PBEsol predicts that an arsenic-on-tellurium substitution (AsTe) (site 1 of 3) in ordered Cd₀.₅Hg₀.₅S₀.₆₂₅Te₀.₃₇₅ [Pm, No. 6] (1 of 6 replaced) (remark: doubtful: the moment doesn't fit the electron count, so bands are partly filled on this k-mesh) has a net spin moment of the cell of 0.666 μB and a largest spin moment on one atom of 0.134 μB.

LDA predicts that a bismuth-on-germanium substitution (BiGe) in germanium disulfide [P4₂/nmc, No. 137] (1 of 8 replaced) (remark: doubtful) has a net spin moment of the cell of 0.191 μB and a largest spin moment on one atom of 0.016 μB.

PBEsol predicts that a neutral germanium vacancy (VGe) (site 2 of 6) in Ge₁₁Si [P1, No. 1] (supercell of 36 atoms) (remark: doubtful) has a net spin moment of the cell of 0.231 μB and a largest spin moment on one atom of 0.018 μB.

r2SCAN+D3(BJ) gives a neutral Al interstitial in AlBrI2 [Cm] (36-atom cell) a net spin moment of the cell of 1 μB and a largest spin moment on one atom of 0.203 μB.

PBEsol predicts that a phosphorus-on-sulfur substitution (PS) (site 3 of 3) in HgBa₂S₃ [Pnma, No. 62] (4.17% P doping) has a net spin moment of the cell of 1 μB and a largest spin moment on one atom of 0.389 μB.

r2SCAN+D3(BJ)-ATM gives a neutral native cesium interstitial (Csᵢ) in Cs₃H₂F [P-3m1, No. 164] (supercell of 24 atoms) a net spin moment of the cell of 1 μB and a largest spin moment on one atom of 0.035 μB.

PBEsol gives a vanadium-on-magnesium substitution (3-fold site) in magnesium boron nitride [P6₃/mmc, No. 194] (1 of 24 replaced) (remark: doubtful: the moment doesn't fit the electron count, so bands are partly filled on this k-mesh) a net spin moment of the cell of 2.867 μB and a largest spin moment on one atom of 1.680 μB.

rVV10+SOC predicts that a magnesium-on-silicon substitution (MgSi) in Si₂CN₄ [Pc, No. 7] (1 of 8 replaced) has a net spin moment of the cell of 2 μB, a largest spin moment on one atom of 0.238 μB and a largest orbital moment on one atom, in size of 0.000 μB.

r2SCAN gives a titanium-on-antimony substitution (TiSb) in stephanite (Ag₅SbS₄) (1 of 4 replaced) a net spin moment of the cell of 1 μB and a largest spin moment on one atom of 0.615 μB.

HSE06 gives a copper-on-zinc substitution (CuZn) in ordered Mg₀.₇₅Zn₀.₂₅O [P-43m, No. 215] (1 of 4 replaced) a net spin moment of the cell of 1 μB and a largest spin moment on one atom of 0.686 μB.

r2SCAN+rVV10 gives a neutral hydrogen interstitial defect (Hᵢ) in RhLiKF₆ [P312, No. 149] (supercell of 27 atoms) a net spin moment of the cell of 2 μB and a largest spin moment on one atom of 0.673 μB.

r2SCAN gives a neutral native manganese interstitial (Mnᵢ) in MnRaTeO₆ [P312, No. 149] (supercell of 27 atoms) a net spin moment of the cell of 16 μB and a largest spin moment on one atom of 4.283 μB.

AM05 predicts that Sb substituting for Po in NaLiPo [P4/nmm] (1 in 8) (remark: doubtful) has a net spin moment of the cell of 0.333 μB and a largest spin moment on one atom of 0.078 μB.

PBEsol predicts that a cesium-on-barium substitution (CsBa) in Ba₃GeO₅ [P-43m, No. 215] (1 of 12 replaced) (remark: doubtful: the moment doesn't fit the electron count, so bands are partly filled on this k-mesh) has a net spin moment of the cell of 0.602 μB and a largest spin moment on one atom of 0.367 μB.

BEEF-vdW gives a cobalt-on-germanium substitution (CoGe) (6-fold site) in titanite-type CaGe₂O₅ [C2/c, No. 15] (1 of 8 replaced) a net spin moment of the cell of 0.999 μB and a largest spin moment on one atom of 0.588 μB.

HSE06 predicts that Ag substituting for In in InNbO4 [P2/c] (25% Ag) (remark: doubtful: the cells may be in different spin or electronic states, so their differences needn't come from the stated change) has a net spin moment of the cell of 2 μB.